DFT results

Tricarbonyl(2,3-dimethylbutadiene)ruthenium adsorbed on a full inhibitor layer of butylphosphonic acid (bound by BuPO3H2 → PC4H10O3* + ½ H2; 5.7 per nm²), less one molecule per cell, on bare Ru(0001) (1.57 nm² cell) was studied in r2SCAN+rVV10 (remark: the reference layer relaxed to a lower form), where its shortest H···H distance between the molecule and an inhibitor equals 2.07 Å, its height of the precursor Ru atom above the topmost heavy atom of the undisturbed layer equals 1.8 Å and its net QTAIM (Bader) charge of the adsorbed species equals -0.01 e.

Within RPBE//rev-vdW-DF2, CH₂NH₂* → CH₂* + NH₂* on Si-terminated CoSi₂(111) (remark: not checked against measurements) is found to have a reaction energy E_rxn, non-interacting separate adsorbates of -0.81 eV.

polar orthorhombic (Pca21) Hf0.5Zr0.5O2 with Mg on 3.12% of the cation sites and compensating vacancies on 1.56% of the O sites ((111) film at +3% biaxial strain, one quasi-random Zr16Hf15MgO63 cell, single domain, axis 1 the long one and 3 along the polarization as counted from fluorite) was studied in DFT-LDA (remark: not checked against measurements), where its elastic stiffness C44 equals 71 GPa, its elastic stiffness C55 equals 49 GPa and its elastic stiffness C66 equals 90 GPa.

A Zn atom (bonded to 4 O; 3.50 Å from the defect) at an O vacancy (charge 0; the missing O was bonded to 3 In; nearest metals In at 1.8 Å, In at 1.9 Å, In at 2.7 Å, Zn at 3.0 Å and Zn at 3.3 Å) in In-Zn-O in the amorphous phase (In:Zn at. ratio 1:1) was studied in r2SCAN meta-GGA (remark: such values missed their lab check; a learned potential made the glass), where its C_Q(⁶⁷Zn) equals 28.2 MHz and its quadrupolar asymmetry parameter η_Q equals 0.56.

A Zn atom (neighbours O at 1.94, 1.97, 2.04, 2.18 and 2.26 Å; nearest metal Zn at 2.81 Å; 4.53 Å from the defect) at an O vacancy (charge +1; the missing O was bonded to 1 In, 1 Ga and 1 Zn; nearest metals Ga at 1.9 Å, In at 2.1 Å, Zn at 2.7 Å, Zn at 2.8 Å and Zn at 3.4 Å) in amorphous InGaZnO₄ with a low mass density of 5.53 g cm⁻³ was studied in r2SCAN meta-GGA (remark: a learned potential made the glass; it may ionize in a larger cell; this form is never the stable one in HSE06), where its s contribution to the local spin moment in the PAW sphere equals 0.006 electrons, its p-orbital spin population in the atom's PAW sphere equals 0.004 electrons and its d component of the site-projected spin magnetisation (PAW sphere) equals 0.002 electrons.

a Pca2_1 HfO₂ (110) slab in vacuum (8 cation layers) (c as the polar axis, 1 surface oxygen exchanged one-for-one for NH on each side per 36 Å² cell) was studied in r2SCAN+rVV10 (remark: not checked against measurements), where its cation interlayer distance d_1,2, counted from the surface and averaged over the two sides of the slab equals 1.329 Å, its cation interlayer distance d_2,3, counted from the surface and averaged over the two sides of the slab equals 2.185 Å, its cation interlayer distance d_3,4, counted from the surface and averaged over the two sides of the slab equals 1.496 Å and its cation interlayer distance d_4,5, counted from the surface and averaged over the two sides of the slab equals 2.104 Å.

the gas-phase dissociative electron attachment e⁻ + SnMe(OH)3 → SnMe(OH)2 + OH⁻ was studied in r2SCAN-D4//ωB97X-D3(BJ) (remark: not checked against measurements), where its thermochemical reaction threshold ΔE(0 K) equals 2.12 eV.

Within ωB97M-V//ωB97X-D3(BJ), the gas-phase dissociation Nb(NtBu)Br2⁺ → Nb(NtBu)Br + Br⁺ (remark: not checked against measurements) is found to have a reaction energy for dissociation at 0 K of 8.35 eV.

An In atom (bonded to 5 O at 2.09 to 2.32 Å) in In-Ga-O in the amorphous phase (In:Ga at. ratio 3:1) (quenched, defect-free, sample ID 4) was studied in r2SCAN meta-GGA (remark: such values missed their lab check, which had only other elements; a learned potential made the glass), where its ¹¹⁵In C_Q equals -131 MHz and its quadrupolar asymmetry parameter η_Q equals 0.36.

the gas-phase dissociation SnMe3(CF3)⁻ → SnMe2(CF3)⁻ + CH3 was studied in ωB97M-V//ωB97X-D3(BJ) (remark: not checked against measurements; the ion is at best metastable; a dipole-bound anion wouldn't show in this basis), where its reaction energy for dissociation at 0 K equals 0.56 eV.

Within ωB97M-V/SMD//B3LYP-D4, the reaction H₃PO₄ + Si(OH)₃(OSiF₃) → Si(OH)₃(OP(O)(OH)₂) + SiF₃(OH) in aqueous solution (1 M in pure H2O, no dissociation, no explicit solvent waters) (remark: checked against only a few measurements) is found to have a ΔG of reaction (25 °C) of 6.7 kJ mol⁻¹ and an electronic energy change of the reaction of 5.2 kJ mol⁻¹.

An O atom (bonded to 2 In and 1 Zn; 3.72 Å from the defect) at an O vacancy holding one H (charge +1; as H on metal; the missing O was bonded to 1 In, 1 Ga and 1 Zn; nearest metals Ga at 1.7 Å, Zn at 2.1 Å, In at 2.1 Å, In at 3.6 Å and In at 3.8 Å) in amorphous In-Ga-Zn-O (In:Ga:Zn = 2:1:1) was studied in r2SCAN meta-GGA (remark: not checked against measurements; a learned potential made the glass; without the cell's charged background, about 0.2 eV higher per unit of positive charge; with the core hole its sign may differ), where its initial-state ΔBE(O 1s) vs. the O mean in the defect-free film equals 0.02 eV and its ΔE_B(O 1s, initial state) with respect to the same site in the defect-free cell equals 0.24 eV.